Simulation summary

ScHfAg$_4$ (space group P4/mmm) / PET-MAD-S 1.6 (machine-learned potential) (remark: without LO-TO splitting) / maximum zone-center phonon frequency (no LO-TO splitting) 218 cm-1
LaAgSe$_2$ (space group P2/m) / DFT (LDA) (remark: doubtful: it includes the strain energy of another functional's geometry) / formation enthalpy -1.2 eV atom⁻¹
β-beryllium oxide, +2% axial strain in the [110] direction / DFT (r2SCAN) (remark: without LO-TO splitting) / maximum zone-center phonon frequency (no LO-TO splitting) 992 cm-1 [measured: unstrained BeO (bromellite, P63mc): highest zone-centre phonon = 1097 cm⁻¹ (Raman)]
CdCoNiPb (space group F$\bar{4}$3m) / SevenNet-0 (machine-learned potential) / lowest Γ-point phonon frequency excluding acoustic modes (imaginary reported as negative) 85.50 cm-1